Simulation summary

zinc blende AlP (F4̄3m), zinc in an interstitial position; HSE; Zn–P nearest-neighbour bond length for charge +1: 2.41 Å; Zn–Al nearest-neighbour bond length for charge 0: 2.50 Å
InP, zinc substitutional on indium; r2SCAN+rVV10; Zn–P nearest-neighbour bond length for charge -1: 2.39 Å; off-center displacement of Zn (charge state -1): 0.02 Å